formula	symmetry	case	theory	remark	result
MnCo2Pb	No. 225	ε_[001] = -0.75%, uniaxial	MS-B86bl	-	D(E) averaged from about 0.2 eV below to about 0.2 eV above EF 0.557 states/eV per atom; mean magnitude of the group velocity on the Fermi surface 4.224 10⁵ m/s; spin polarisation of the electronic states near the Fermi level 6.02 %; largest local spin magnetic moment μ_spin 3.494 μ_B; strain-induced change in total energy 0.302 meV/atom; σ_uniaxial (tensile > 0) -0.926 GPa
PdSn4	No. 68	+1% equibiaxial strain in (001)	r2SCAN	doubtful	D(E) averaged from about 0.2 eV below to about 0.2 eV above EF 0.370 states/eV per atom; strain-induced change in total energy 1.196 meV/atom